Computed values

C15 NaPt<sub>2</sub> (Fd-3m), r²SCAN geometry by HSE06 + Boltzmann transport with a constant mean free path (remark: the same calculation in r2SCAN missed its lab check) => apparent carrier concentration from the magnitude of the mean Hall coefficient at 295 K 3.33 ×10²² cm⁻³, Hall mobility at 295 K divided by the mean free path in nm 1.43 cm²/Vs
gaseous Ni(dmamp), name: (1-dimethylamino-2-methyl-2-propoxo)nickel by B2GP-PLYP-D3(BJ)//ωB97X-D3(BJ) (remark: not checked against measurements; a ground state's spin is unsure; an electronic state is unsure; spin-contaminated) => vertical photodetachment energy of the anion 0.63 eV
wurtzite Zn<sub>0.67</sub>Mg<sub>0.33</sub>O containing 16.7 at.% beryllium relative to total cations, unstressed, one Zn<sub>24</sub>Mg<sub>16</sub>Be<sub>8</sub>O<sub>48</sub> SQS, uniform polarity inversion across the flat-layer hexagonal state by HSE06 on r2SCAN+rVV10 geometries (remark: not checked against measurements) => energy barrier to polarisation reversal, ΔE<sub>b</sub> 111.7 meV per formula unit
elementary step CH<sub>3</sub>NH<sub>2</sub>* + * → CH<sub>3</sub>NH* + H* on W(110) by RPBE//rev-vdW-DF2 => forward activation barrier from the adsorbed reactant 1.00 eV, E<sub>TS</sub> relative to the gas-phase reactant 0.23 eV
surface reaction CHCHCHCHCHCHCHCH* + O* ⟶ CHCHCHCHCHCHCCH* + OH* on the Cu(111) slab by harmonic transition-state theory on r2SCAN+rVV10//rev-vdW-DF2 (remark: the same calculation in rev-vdW-DF2 missed its lab check on barriers) => log10 of the forward rate coefficient in s⁻¹ per surface site at 200 °C, for unit coverages of the reactants 0.6, log10 of the forward rate coefficient in s⁻¹ per surface site at 300 °C, for unit coverages of the reactants 2.8, log10 of the forward rate coefficient in s⁻¹ per surface site at 400 °C, for unit coverages of the reactants 4.4, log10(k<sub>rev</sub>/s⁻¹) at 300 °C, per site at unit coverages 1.4
dissociation of adsorbed SiCl<sub>3</sub>I into adsorbed SiCl<sub>2</sub>I and Cl on the Ni/Si-terminated NiSi(111) surface by harmonic transition-state theory on RPBE//rev-vdW-DF2 (remark: the reactant is unbound in this method, so this means little) => log10 of the forward rate coefficient in s⁻¹ at 200 °C 3.6, log10 of the forward rate coefficient in s⁻¹ at 300 °C 5.3, log10 of the forward rate coefficient in s⁻¹ at 400 °C 6.5
InGaZnO<sub>4</sub> in a low-density amorphous state at 4.75 g/cm³, 9 non-hydroxyl O atoms (those within 4 Å of the defect) at interstitial H (charge -1; as a hydroxyl; nearest metals Zn at 2.6 Å, Zn at 2.6 Å, In at 2.7 Å, Ga at 2.8 Å and Ga at 3.1 Å) by r²SCAN (remark: not checked against measurements; a learned potential made the glass; metals trap two of the electrons, and in HSE06 such forms are almost never as stable as charge +1; without the cell's charged background, about 0.2 eV higher per unit of positive charge) => initial-state contribution to the mean oxygen 1s binding-energy shift from the same atoms in the absence of the defect -0.18 eV
dissociation of adsorbed PF<sub>2</sub> into adsorbed PF and F on the Al/Co-terminated CoAl(110) surface by optB88-vdW//rev-vdW-DF2 (remark: the same calculation in rev-vdW-DF2 missed its lab check) => forward activation barrier from the adsorbed reactant 0.18 eV
MFM capacitor at V = 0 (film: Pca21 HfO<sub>2</sub> (001), both electrodes: TiN (111) with Ti termination), 8 cation planes thick, rock-salt TiN strained to fit the film, abrupt single-domain model, polarization counted from cubic fluorite, at the interface that the polarization points away from by r2SCAN+rVV10 (remark: not checked against measurements) => density of atomic contacts across the interface between film-side O and electrode-side Ti 22.9 per nm², minimum distance between O in the film and Ti in the electrode 2.07 Å, average O(film)–Ti(electrode) bond length 2.16 Å, density of atomic contacts across the interface between film-side Hf and electrode-side Ti 28.0 per nm², minimum distance between Hf in the film and Ti in the electrode 2.92 Å, average Hf(film)–Ti(electrode) bond length 3.45 Å
MoI(ads) on Mo(110) by rev-vdW-DF2 (remark: some starts fell apart, so it may be short-lived) => d<sub>min</sub>(Mo_ads-Mo_surf) 2.38 Å, shortest I-Mo distance (adsorbate I, surface Mo) 2.84 Å, Mo-I bond length of the adsorbed species 3.35 Å
Σ3(33-2)/(-1 -1 14)[1-10] asymmetric tilt GB in bcc Ta by PBEsol with spin–orbit coupling + Landauer transport (remark: the same calculation in r2SCAN missed its lab check) => Sharvin-corrected specific resistance 0.518 fΩ m², average reflection probability R for electrons incident from the (33-2) grain 47.2 %, average reflection probability R for electrons incident from the (-1 -1 14) grain 48.8 %, area-normalized Landauer conductance 0.9262 ×10¹⁵ S/m²
the reaction AlHI2* → AlI2* + H* on Al/Ni-terminated NiAl(110) by harmonic transition-state theory on optB88-vdW//rev-vdW-DF2 (remark: the same calculation in rev-vdW-DF2 missed its lab check on barriers) => log10 of the forward rate coefficient in s⁻¹ at 200 °C 12.7, log10 of the forward rate coefficient in s⁻¹ at 300 °C 12.8, log10 of the forward rate coefficient in s⁻¹ at 400 °C 12.9, log10(k<sub>rev</sub>/s⁻¹) at 300 °C, per site at unit coverages 11.6, log10 of the fraction of gas-phase collisions with the surface that lead to reaction at 300 °C 0.0
4H-SiC, O<sub>C</sub>–Vac<sub>Si</sub> center, 4H polytype, charge -1, spin 1/2, on the hexagonal site of C and the quasi-cubic site of Si, about C1 symmetry, nucleus: Si with 4 C at 1.83 to 1.91 Å, 1.83 Å from the atom with the most spin by r2SCAN on HSE06 geometries (remark: the isotropic part lacks core polarization) => ²⁹Si isotropic hyperfine coupling constant 30.7 MHz, A<sub>dip</sub>(²⁹Si) (A∥ = A<sub>iso</sub> + 2A_dip) 0.52 MHz
monoclinic ZrO<sub>2</sub>, space group P21/c, with Ca on 3.12% and Ta on 6.25% of cation sites, σ = 0, single SQS configuration, Zr<sub>29</sub>Ta<sub>2</sub>CaO<sub>64</sub> by r2SCAN+rVV10 => effective coordination number around Ta 6.7, mean bond length around Ta 2.048 Å, effective coordination number around Zr 6.7, mean bond length around Zr 2.140 Å, effective coordination number around Ca 6.8, mean bond length around Ca 2.293 Å
TaN (P-6m2), V_Ta–O complex by r²SCAN (remark: not checked against measurements) => log₁₀ c<sub>v</sub> for 50% O trapping at 100 °C (c<sub>v</sub> in vacancies per host atom) -15.8, log₁₀ c<sub>v</sub> for 50% O trapping at 400 °C (c<sub>v</sub> in vacancies per host atom) -9.1, log₁₀ c<sub>v</sub> for 50% O trapping at 800 °C (c<sub>v</sub> in vacancies per host atom) -6.1
H/Si(110) at a coverage of one H on every top-layer Si atom, etch step (*Si)(*SiH)2SiH + HBr(g) → (*Si)(*SiH)2SiBr + H2(g) (HBr replacing H), cell area 1.25 nm² by HSE06-D3(BJ)//r2SCAN+rVV10 (remark: not checked against measurements) => ΔE<sub>ads</sub> prior to reaction (< 0 when bound) -0.18 eV, reaction energy from separated reactants to separated products -0.91 eV, energy change on forming the adsorbed products from the separated reactants -0.22 eV
gas-phase dissociation 1-C4H8 → allyl + CH3, parent molecule: 1-butene, allyl: allyl radical by r2SCAN-D4//ωB97X-D3(BJ) (remark: not checked against measurements) => D_0 2.73 eV
InHBr + H⁻ channel of DEA to gaseous InH<sub>2</sub>Br by PBE0-D3(BJ)//ωB97X-D3(BJ) (remark: not checked against measurements) => 0 K thermochemical threshold energy 2.18 eV
β-Si<sub>3</sub>N<sub>4</sub>, N<sub>i</sub> center, spin state with total moment 0 μB for defect charge -1 and 1 μB for defect charge -2, metastable form of the defect at charge -1 by HISS (remark: one charge is never the lowest (negative U); such values missed their lab check) => vertical absorption energy for exciting an electron from the defect at charge -2 to the conduction band 4.39 eV, classical (Franck-Condon) emission energy for radiative hole capture at charge -2 2.24 eV
gaseous FeCl(CO)⁺, quintet, cation of: carbonylchloroiron by ωB97X-D3(BJ) => Fe–Cl distance 2.061 Å, Fe–C distance 2.199 Å, bond angle ∠(C–Fe–Cl) 177 degrees
N at the Σ3 (111)[1-10] symmetric tilt grain boundary in fcc Ir, one solute atom per 0.77 nm² by r²SCAN (remark: not checked against measurements) => FS segregation energy with the solute in its most stable site on either fracture surface, interstitial site in bulk Ir as zero (negative = bound) -3.07 eV
amorphous multicomponent oxide with In, Ga and Zn cations in a mole ratio of 1:4:1, O atom (neighbours Ga at 1.87 Å (which has 4 O), Ga at 1.91 Å (4 O), Ga at 1.95 Å (4 O); 2.6 Å from the defect) at an O vacancy (charge +1; the missing O was bonded to 3 Ga; nearest metals Ga at 1.7 Å, Ga at 2.0 Å, Ga at 2.1 Å, Ga at 2.8 Å and Ga at 3.4 Å) by HSE06 on r2SCAN geometries (remark: not checked against measurements; a learned potential made the glass; this form is never the stable one in HSE06) => contact hyperfine parameter for O-17 -43.6 MHz, ¹⁷O hyperfine tensor eigenvalue closest to zero -35.5 MHz, ¹⁷O hyperfine principal value (intermediate in magnitude) -35.9 MHz, ¹⁷O HFC tensor principal value of greatest magnitude -59.4 MHz
Al<sub>2</sub>SiO<sub>5</sub> in non-crystalline form, one H2O molecule, bottleneck of one cell, ring = 3 Al + 4 Si + 7 O, d(bottleneck center–nearest atom) = 1.45 Å in the unperturbed host, guest–host d<sub>min</sub> = 1.71 Å for H···O by r2SCAN on r2SCAN+rVV10 geometries (remark: not checked against measurements; a learned potential made the glass; for the intact gas, which may also react with the glass) => E<sub>a</sub> for permeation (highest transition state on the easiest route through the glass vs. the free gas) 1.29 eV, migration energy E<sub>m</sub> (deepest site to the peak of the lowest-barrier path across the glass) 2.09 eV
self-trapped holes (a peroxide at charge +2) in amorphous In2O3, on atoms within a few Å of an O site at the top of the valence band, originally bonded to In at 2.06 Å, In at 2.12 Å, In at 2.35 Å by r²SCAN (remark: a learned potential made the glass; not checked against measurements, and a related check on crystals missed; a single hole may be bound too weakly; one site in one model) => (2+/1+) defect level below the bottom of the conduction band 0.38 eV, (1+/0) defect level below the bottom of the conduction band 1.02 eV, (2+/1+) defect level above the top of the valence band 0.71 eV, (1+/0) defect level above the top of the valence band 0.07 eV
gas-phase reaction SbMe2(OMe) → SbMe2 + OMe by a collision-limit estimate on CCSD(T)//PBE0-D3(BJ) (remark: not checked against measurements) => log10 k<sub>∞</sub> (s⁻¹), upper bound, 200 °C -14.2, log10 k<sub>∞</sub> (s⁻¹), upper bound, 300 °C -8.6, log10 k<sub>∞</sub> (s⁻¹), upper bound, 400 °C -4.6
a shorted capacitor of tetragonal (P4mm) BaTiO3 (001) between RuO2-ended SrRuO3(001) electrodes, 17 cation planes thick, ending in BaO, cubic perovskite SrRuO3 strained to fit the film, abrupt single-domain model, with Ca in place of all the outermost cations at its top interface, polarized away from the top interface, planes counted from the interface that the polarization points away from by r2SCAN+rVV10 (remark: not checked against measurements) => out-of-plane polar cation–anion displacement in cation layer 7 0.07 Å, out-of-plane polar cation–anion displacement in cation layer 8 0.09 Å, out-of-plane polar cation–anion displacement in cation layer 9 0.07 Å, out-of-plane polar cation–anion displacement in cation layer 10 0.09 Å, out-of-plane polar cation–anion displacement in cation layer 11 0.07 Å, out-of-plane polar cation–anion displacement in cation layer 12 0.09 Å
amorphous In-Ga-Zn oxide (In:Ga:Zn = 1:3:2), O atom (bonded to 2 Ga and 1 Zn; 2.67 Å from the defect) at an O vacancy holding one H (charge -1; as H on metal; the missing O was bonded to 2 In and 1 Ga; nearest metals In at 1.4 Å, In at 1.8 Å, Ga at 2.3 Å, Zn at 3.4 Å and Zn at 3.4 Å) by LAK on r2SCAN geometries (remark: such values missed their lab check; a learned potential made the glass; metals trap two of the electrons, and in HSE06 such forms are almost never as stable as charge +1) => ¹⁷O NMR quadrupolar coupling parameter C_Q 4.94 MHz
H<sub>2</sub>S adsorbed on germanium (100)-(2×1) with one OH and one H on every dimer, the OH groups lined up on the same side of the row, molecular adsorption, coverage 0.78 nm⁻² by RPA@PBEsol//r2SCAN+rVV10 (remark: not checked against measurements) => ΔE<sub>ads</sub> (negative means binding) -0.33 eV
gas-phase reaction MoO<sub>2</sub>Cl<sub>2</sub> + H<sub>2</sub>O<sub>2</sub> → MoO<sub>2</sub>(OOH)Cl + HCl by ωB97X-D3(BJ) => Mo-O bond length in the first product (bond formed by the reaction) 1.92 Å, Mayer bond order (MBO) of the newly formed Mo–O bond in the first product 1.05, charge on Mo in the first product from Hirshfeld population analysis 0.92 e, length of the new hydrogen–chlorine bond in the second reaction product 1.28 Å, Mayer bond order of the new H-Cl bond in the second product 0.99
WSi<sub>2</sub>N<sub>4</sub> (monolayer, free-standing), defect: V_Si by r2SCAN+rVV10 with spin–orbit coupling (remark: an unsure charge correction; such values missed their lab check) => (1−/2−) defect level above the top of the valence band 0.86 eV, (1−/2−) defect level below the bottom of the conduction band 1.37 eV, (-1/-2) transition level referenced to vacuum -4.35 eV
gaseous Co(CO)(NO), name: carbonyl(nitrosyl)cobalt by ωB97M-V without VV10//ωB97X-D3(BJ) (remark: spin-contaminated) => magnitude of the dipole moment 3.14 D
Ru(0001) (clean surface), reaction [C4H10O3P]H* + Hf(NMe2)4 → [C4H10O3P]Hf(NMe2)3* + HNMe2 (Hf(NMe2)4 = tetrakis(dimethylamido)hafnium) at a full inhibitor layer of butylphosphonic acid (bound by BuPO3H2 → PC4H10O3* + ½ H2; 5.7 per nm²), less one molecule per cell,, 1.57 nm² supercell, gas pressure 10 Pa by transition-state theory on r2SCAN+rVV10 (remark: not checked against measurements; a chelated product may be lower; a lower path may exist; a product has no bond to the surface, and might desorb; an inhibitor lifts off the surface, over an unknown barrier; from a constrained structure, not a true saddle; the reference layer relaxed to a lower form; the separated products may be too high; with estimated vibrations) => log10 of the site-normalized net reaction rate in s⁻¹ at 150 °C, with competing channels neglected -12.8, log10 of the site-normalized net reaction rate in s⁻¹ at 250 °C, with competing channels neglected -11.7, log10 of the site-normalized net reaction rate in s⁻¹ at 350 °C, with competing channels neglected -10.8